Calculated properties

* S3 Se1 Sn1 Zr1 (#156), Sb atom occupying a Se lattice site, 1 in 4: r²SCAN+D3(BJ) calculated HOMO-LUMO energy gap ΔEHL 0.000 eV
* Ge3 Si5 (#160), Ga atom occupying a Si lattice site (site 4 of 5), 1 in 20: GFN1-xTB (tight binding) calculated HOMO-LUMO energy gap ΔEHL 0.000 eV
* Mo1 Se1 Te1, isolated sheet: optB88-vdW calculated HOMO-LUMO energy gap ΔEHL 0.140 eV
* beta-silicon nitride (#176), neutral Si-site vacancy, 28-atom cell: HSE06 calculated HOMO-LUMO energy gap ΔEHL 0.000 eV